First-principles data

| crystal | space group | functional | result |
|---|---|---|---|
| FeMn2CGa | P4/mmm, tetragonal | DFT-PBE | spin polarization around the Fermi energy -16.84 %; highest spin moment of any atom 1.441 μB |
| ZrMoN2 | P-6m2 | PET-OMAD-S (machine-learned potential) | compression modulus 233 GPa |